Relaxed structures from a DFT study of interstitial O near the interface of amorphous Al2O3 on amorphous In3GaZn2O8

They can include metastable forms and reference structures, such as a clean host or a free molecule. Learned potentials proposed many of the starting structures, and made any amorphous part.

A periodic cell (Al104Ga20In60O317Zn40, charge -1, net moment 1 μB), relaxed in HSE06:
541
Lattice="11 11 0 -11 11 0 0 0 26.1985" pbc="T T T"
O 0.342 10.054 0.185
O 0.302 21.03 0.212
In -2.669 3.504 0.344
O -3.467 9.378 0.251
O 7.53 9.486 0.265
O 5.412 7.23 0.431
In -2.823 14.507 0.404
O -5.471 7.11 0.629
In 2.627 3.679 0.676
Zn 3.611 11.341 0.738
In 2.587 14.719 0.653
Zn -4.03 11.141 0.827
Zn -7.411 11.269 0.784
Zn 6.912 11.254 0.787
O -1.745 5.168 1.027
O -5.019 14.092 1.027
Ga -5.246 16.41 1.015
In 3.41 7.463 1.064
O 1.288 7.688 1.092
In -1.614 9.044 1.077
O -1.673 16.071 1.081
Ga 5.745 16.24 1.078
In 3.448 18.42 1.102
O 1.277 18.686 1.138
In -1.619 20.08 1.078
O 6.003 14.209 1.17
O 3.9 5.195 1.397
In 0.133 5.953 1.409
O 3.863 16.183 1.44
In 0.133 16.96 1.446
Zn 0.102 2.338 1.581
Zn 0.022 13.416 1.597
O -1.776 2.248 1.699
O 3.261 9.673 1.718
O -1.846 13.229 1.7
O -7.735 9.606 1.771
Zn -9.677 9.692 1.944
Zn 1.328 9.737 1.925
O 3.304 13.016 1.918
O -7.673 12.953 1.962
O 1.081 3.914 2.271
O 1.062 14.933 2.29
O -1.524 7.459 2.408
O 5.856 11.122 2.426
O -1.547 18.48 2.407
O -5.123 11.083 2.454
O -2.142 10.466 2.56
O 8.866 10.481 2.598
O -10.118 11.752 2.595
O 0.856 11.784 2.56
Zn -2.518 5.7 2.728
In -5.6 13.104 2.728
O -4.466 16.735 2.715
Zn -2.517 16.708 2.702
O -4.454 5.647 2.776
In 5.357 13.117 2.781
O 3.91 7.26 3.104
O -7.1 7.225 3.16
Zn 4.15 5.143 3.395
Zn 4.116 16.151 3.437
Zn -2.107 2.683 3.525
Ga -0.677 11.065 3.487
Ga 10.338 11.058 3.52
Ga -8.631 12.486 3.508
Ga 2.339 12.521 3.467
Zn -2.115 13.692 3.533
O 0.598 6.465 3.59
In -6.742 9.392 3.602
O 0.261 9.422 3.618
In 4.261 9.432 3.551
O 0.566 17.468 3.623
O 0.257 20.409 3.649
O -3.824 12.934 3.948
O 7.173 12.947 3.948
O -1.536 4.465 4.026
O -1.565 15.473 4.038
Ga -0.773 7.7 4.103
O -6.216 14.483 4.133
Ga -0.796 18.717 4.112
O -4.864 8.897 4.223
O 6.133 8.925 4.184
In -3.747 10.672 4.164
In 7.267 10.688 4.152
O 4.739 14.489 4.199
In 0.673 4.395 4.298
Zn 2.342 7.07 4.284
O -7.506 11.266 4.339
O 3.514 11.323 4.282
In 0.644 15.399 4.327
Zn 2.306 18.065 4.312
O -0.952 1.458 4.622
In -4.551 6.871 4.597
In 6.447 6.906 4.588
O -0.962 12.449 4.609
O 2.704 5.235 4.816
O 2.659 16.234 4.85
O 1.792 2.55 4.902
O 1.774 13.549 4.891
O -2.438 7.11 5.002
O -2.456 18.133 5.009
O 2.952 8.672 5.215
O -8.061 8.646 5.254
Zn 1.198 9.47 5.37
Zn 1.195 20.464 5.398
O -2.183 10.153 5.597
O 8.822 10.159 5.605
In -4.692 13.874 5.597
In 6.325 13.863 5.622
O -4.122 4.972 5.695
O -4.145 15.989 5.672
O -0.146 8.077 5.877
O -0.159 19.077 5.899
O -4.647 11.485 6.002
Zn 4.329 11.492 6.034
O 6.35 11.481 5.989
In -2.014 4.952 6.056
Zn -6.665 11.497 6.06
In -2.042 15.967 6.064
In 3.127 14.852 6.226
In 3.098 3.885 6.251
O 0.148 4.843 6.273
O -5.825 6.908 6.276
O 5.173 6.934 6.263
O 0.105 15.837 6.299
Zn 1.172 1.572 6.54
In -1.852 12.034 6.481
In 9.169 12.031 6.493
Zn 1.165 12.568 6.53
O -6.486 13.395 6.602
O 4.529 13.371 6.62
O -2.895 13.936 6.749
O -2.875 2.927 6.758
In -2.106 8.382 6.828
In -2.112 19.394 6.841
O -9.842 10.638 6.882
O 1.172 10.634 6.86
Zn 0.388 6.561 7.059
In -7.103 8.225 7.13
In 3.895 8.249 7.114
Zn 0.373 17.557 7.073
Zn -5.131 5.445 7.322
Zn -5.144 16.46 7.306
O -0.394 2.032 7.5
O -0.404 13.02 7.488
O -1.632 6.387 7.636
O -6.671 10.26 7.605
O 4.322 10.277 7.596
O -1.659 17.4 7.645
O 2.13 2.805 7.774
O 2.129 13.801 7.758
O 1.794 7.749 7.857
O 1.783 18.741 7.878
O -3.81 8.719 7.964
O 7.181 8.733 7.968
In -4.548 10.736 8.002
In 6.447 10.75 8
O 4.164 4.708 8.08
O 4.175 15.69 8.088
Ga 0.936 9.453 8.217
Ga 0.935 20.45 8.235
O -2.633 11.546 8.403
O 8.369 11.544 8.406
In -6.986 13.518 8.706
In 4.01 13.517 8.708
O -0.811 9.115 8.772
In -3.224 13.765 8.847
O -0.815 20.125 8.796
O -4.17 4.806 8.93
O -5.041 12.701 8.932
O 5.964 12.704 8.936
In 7.787 13.762 8.857
O -4.186 15.814 8.918
In 0.372 2.987 9.129
In 0.364 13.987 9.109
O -6.617 7.999 9.221
O 4.378 8.012 9.209
Zn -2.354 5.577 9.251
Zn -2.37 16.58 9.257
O -1.558 3.823 9.72
O -1.57 14.824 9.713
Zn 2.259 7.508 9.813
O -9.162 9.626 9.843
O 1.833 9.63 9.828
Zn 2.251 18.501 9.828
In -4.442 8.124 9.86
In 6.551 8.135 9.863
In -7.025 10.071 9.851
In 3.968 10.08 9.853
In 4.796 5.217 10.045
O -7.695 12.027 9.972
O 3.291 12.035 9.98
In 4.798 16.208 10.052
O -4.913 10.151 10.163
O 6.077 10.16 10.168
In -1.741 11.093 10.202
In 9.274 11.085 10.198
O -0.095 1.278 10.337
Ga -0.865 8.056 10.335
O -0.108 12.283 10.326
O 1.797 3.777 10.401
O -2.507 7.186 10.401
O 1.786 14.761 10.397
O -2.515 18.189 10.409
Ga -0.869 19.051 10.35
O 0.507 6.914 10.627
O 0.501 17.907 10.642
Zn -9.436 11.431 10.678
Zn 1.543 11.425 10.669
O -6.408 14.265 10.71
O 4.59 14.257 10.714
Zn -5.057 12.649 10.933
O -3.038 12.681 10.893
Zn 5.953 12.651 10.935
O 7.974 12.674 10.896
O 3.189 6.326 11.049
O -5.015 6.51 11.139
O 5.982 6.517 11.137
O 3.187 17.316 11.058
O -1.179 9.515 11.513
O -1.178 20.514 11.524
Ga -8.033 13.844 11.588
Ga 2.96 13.814 11.577
In -1.797 2.974 11.901
In 1.393 5.347 11.854
In -1.809 13.979 11.898
In 1.392 16.328 11.855
O -7.289 9.539 12.018
O 3.709 9.539 12.015
Zn -3.16 6.418 12.155
Zn -3.166 17.424 12.164
In -6.539 7.484 12.297
In 4.46 7.487 12.3
O 2.089 12.346 12.31
O -8.893 12.37 12.314
O -0.159 3.993 12.435
O -0.177 15.001 12.442
O -3.063 4.553 12.609
O -3.072 15.558 12.618
O -4.799 8.551 12.73
O 6.2 8.555 12.733
O -5.66 12.228 12.697
O 5.335 12.232 12.695
Zn -5.506 10.339 12.814
Zn 5.504 10.344 12.805
O 2.898 4.169 12.857
O 2.886 15.137 12.852
O -0.963 1.432 13.322
Ga -1.098 8.982 13.306
O -0.982 12.419 13.312
Ga -1.096 19.983 13.313
O -2.33 7.603 13.501
O -2.328 18.605 13.509
Ga 0.857 1.479 13.621
Ga 0.839 12.459 13.616
O 0.606 8.408 13.737
In -8.548 9.46 13.671
In 2.452 9.463 13.669
O 0.609 19.406 13.74
O 0.849 5.708 13.982
O 3.393 7.539 14.015
O 0.858 16.694 13.996
O 3.389 18.54 14.011
Al -0.048 4.238 14.16
Ga -5.11 13.049 14.22
Ga 5.902 13.044 14.218
O 5.673 14.888 14.242
Al -0.054 15.232 14.169
Al -3.489 4.223 14.289
O -5.339 14.891 14.256
Al -3.5 15.225 14.297
Zn 3.827 4.488 14.418
Zn 3.834 15.453 14.401
O -3.301 13.424 14.452
O 7.71 13.425 14.453
In -3.893 8.525 14.602
In 7.107 8.537 14.604
O -9.642 10.984 14.574
O 1.34 10.972 14.577
O -4.667 10.471 14.689
O 6.381 10.505 14.671
O 0.937 13.902 14.747
O 0.954 2.923 14.756
O -1.593 9.949 14.826
O 9.424 9.959 14.828
Al 0.731 7.111 14.947
Al 0.73 18.106 14.947
O -1.567 4.512 15.021
O -1.57 15.506 15.039
In -1.864 12.098 15.22
In 9.152 12.107 15.224
O -3.738 5.703 15.361
O -3.737 16.71 15.359
O -7.958 9.389 15.734
O 3.053 9.4 15.724
O 4.04 5.796 15.937
Al -2.043 5.976 15.947
O -0.818 7.27 15.851
Al -7.382 7.639 15.859
O -5.399 7.685 15.944
Al 3.625 7.654 15.87
O 5.612 7.695 15.942
O -5.761 12.589 15.944
O 5.254 12.593 15.945
O 4.032 16.777 15.912
Al -2.046 16.99 15.948
O -0.811 18.278 15.854
O 1.906 6.9 16.206
O 1.901 17.887 16.211
O 3.011 3.567 16.319
Al -1.248 8.976 16.308
Al 1.813 10.541 16.291
Al -9.185 10.55 16.287
Al -4.866 11.078 16.308
Al 6.173 11.097 16.299
O 3.007 14.539 16.295
Al -1.245 19.986 16.309
Al -5.252 5.858 16.398
Al 5.76 5.877 16.41
Al 1.228 2.685 16.53
Al 1.214 13.661 16.519
O -2.942 8.492 16.62
O 8.065 8.492 16.611
O -0.612 2.111 16.681
Al 2.378 5.242 16.75
O -0.625 13.089 16.681
Al 2.358 16.203 16.703
O -3.183 11.421 16.788
O 7.851 11.435 16.801
O 0.273 9.722 16.947
O -8.953 12.174 16.892
O 2.037 12.165 16.89
Al -6.463 13.89 16.979
Al 4.523 13.865 16.991
O 0.633 15.345 17.018
O 0.27 20.751 16.95
O 0.658 4.362 17.062
O -5.27 15.203 17.232
O 5.716 15.189 17.237
O 5.498 9.872 17.348
Al -1.235 3.604 17.417
O -5.53 9.856 17.39
Al -1.234 14.614 17.375
O -2.124 5.183 17.526
Al -4.49 8.286 17.482
Al 6.517 8.308 17.488
O -2.118 16.193 17.523
O -2.966 13.911 17.793
O 8.036 13.915 17.836
O -7.181 7.769 17.861
O 3.852 7.804 17.872
O -4.398 6.423 17.956
O -4.387 17.433 17.966
Al -3.749 4.482 18.113
Al -3.735 15.483 18.113
O -8.432 10.29 18.218
O 2.555 10.282 18.197
Al -6.944 9.423 18.338
Al 4.088 9.478 18.322
Al -3.109 12.265 18.337
Al 7.904 12.263 18.365
O 2.542 5.384 18.502
O 4.165 13.028 18.48
O -6.805 13.062 18.473
O 2.514 16.33 18.453
Al 0.839 9.643 18.696
Al -8.478 12.171 18.733
Al 2.501 12.153 18.75
Al 0.813 20.668 18.697
O 1.419 2.623 18.806
O 1.404 13.62 18.791
Al 2.664 17.992 18.944
Al 2.777 7.035 19.04
Al 1.083 4.43 19.088
O -4.558 11.636 19.144
Al 1.072 15.407 19.093
O -0.811 3.534 19.194
O 1.343 8.026 19.211
O -4.232 8.566 19.233
O 6.804 8.595 19.226
O 6.446 11.666 19.151
O -0.819 14.54 19.168
O 1.294 19.038 19.167
O -0.845 9.131 19.289
O -0.861 20.146 19.302
O -0.004 5.802 19.431
O -1.701 11.928 19.353
O 9.324 11.94 19.381
O 0.755 11.269 19.534
Al -0.145 12.9 19.519
O 0.017 16.793 19.474
Al -0.113 1.899 19.565
O -10.22 11.254 19.586
Al -3.819 6.845 19.684
Al -3.81 17.884 19.679
O -3.521 4.802 19.863
Al -0.359 7.476 19.91
O -3.492 15.731 19.858
Al -0.37 18.482 19.921
Al -1.594 5.088 19.957
O -2.11 6.861 20.029
O 4.515 9.609 20.036
Al -5.934 12.587 19.985
Al 5.026 12.553 20.002
Al -1.604 16.075 19.957
O -2.101 17.849 20.012
O -6.522 9.405 20.131
Al -1.552 10.401 20.246
Al -4.672 10.033 20.262
Al 6.313 10.039 20.283
Al 9.473 10.416 20.282
O -7.68 11.944 20.416
O 3.284 11.93 20.471
O 3.382 17.82 20.541
O 3.511 6.846 20.639
O 1.777 4.379 20.899
O -5.113 6.443 20.855
O 6.012 6.393 20.891
O 5.872 13.928 20.928
O 1.798 15.354 20.904
O -3.07 10.218 21.022
O 7.95 10.242 21.044
O -5.054 13.829 20.982
O 0.44 1.963 21.287
Al -6.229 7.818 21.269
O 0.395 12.972 21.257
Al -4.859 15.632 21.319
Al 6.099 15.704 21.304
O -5.468 11.39 21.37
O 5.615 11.477 21.414
O 1.928 9.85 21.455
Al 3.687 10.396 21.472
Al -7.241 10.556 21.489
Al -10.046 11.256 21.547
Al 0.898 11.267 21.458
O -1.183 4.667 21.624
Al 2.935 5.511 21.619
O 0.093 7.455 21.627
O -8.942 9.854 21.562
O -1.229 15.682 21.643
Al 2.896 16.54 21.641
O 0.094 18.483 21.646
Al 4.929 7.56 21.707
O -0.661 10.499 21.74
O 10.397 10.467 21.771
O -4.891 8.82 21.943
O 6.109 8.891 21.918
Al 1.391 3.141 22.1
O 4.362 4.57 22.074
Al 1.321 14.151 22.096
Al 6.491 12.818 22.24
O 4.326 15.626 22.197
Al 1.632 8.216 22.336
Al -4.519 12.687 22.348
Al 1.667 19.194 22.39
Al 0.099 5.782 22.509
O 3.535 8.557 22.528
Al 0.038 16.791 22.529
O -7.416 8.24 22.6
Al -3.495 9.591 22.607
Al 7.507 9.62 22.62
O -2.857 13.304 22.722
O 8.152 13.329 22.698
O -3.846 4.867 22.815
O 1.891 6.379 22.765
O 1.821 17.33 22.8
O -3.909 15.849 22.9
Al -2.177 4.14 22.993
O 2.715 13.518 23.039
O -8.195 13.557 23.018
Al -2.241 15.175 23.028
O 0.636 4.105 23.328
O -7.049 10.967 23.297
O 3.948 11.012 23.256
O 0.561 15.083 23.341
O -2.091 8.902 23.436
Al -0.633 10.004 23.404
O 1.006 11.487 23.397
O -9.899 11.575 23.423
O -2.106 19.86 23.416
Al -0.659 20.911 23.412
O 5.096 6.899 23.456
O -4.051 11.045 23.527
Al 4.125 14.462 23.521
O 7.074 11.1 23.607
Al -6.814 14.554 23.598
O -1.228 5.914 23.727
O -5.423 13.409 23.734
O 5.561 13.407 23.675
O 0.687 8.856 23.83
O -1.288 16.882 23.767
Al 2.626 11.94 23.852
O 0.717 19.862 23.866
Al -8.273 12.035 23.963
O -6.076 6.33 24.144
Al -4.499 5.718 24.238
Al -6.938 7.801 24.218
Al 4.055 8.158 24.154
Al 8.467 12.4 24.208
Al -5.631 10.664 24.303
Al 5.391 10.963 24.289
Al -2.421 12.567 24.279
Al -4.714 16.767 24.251
Al -1.823 7.386 24.381
Al -1.915 18.355 24.413
O 9.825 11.274 24.508
O -1.633 3.394 24.6
O 4.569 5.039 24.575
O -1.182 11.32 24.55
O -1.691 14.359 24.632
O -3.503 7.071 24.826
O -5.677 8.979 24.786
O 5.304 9.264 24.819
O -3.628 18.195 24.758
Al 0.109 3.782 24.952
Al 0.046 14.824 24.983
O 2.757 8.073 25.301
Al -10.455 11.537 25.276
Al 0.523 11.584 25.322
O 4.01 14.418 25.305
O -7.134 13.895 25.385
O 2.742 18.97 25.355
O 2.338 11.621 25.524
O -4.412 4.552 25.568
Al 0.95 8.418 25.583
O -8.665 11.479 25.566
O -3.55 12.706 25.643
O 7.469 12.793 25.641
Al -5.389 13.293 25.598
Al 5.703 13.654 25.596
Al 0.941 19.384 25.62
O -0.841 18.782 25.743
O 0.46 2.25 25.823
O -0.8 7.79 25.75
Al -4.51 8.145 25.82
Al 6.467 8.317 25.765
O -5.79 11.53 25.844
O 5.18 11.839 25.827
O 0.426 13.295 25.848
O -4.209 15.892 25.76
O 1.045 4.862 25.992
O 1.028 15.897 25.984
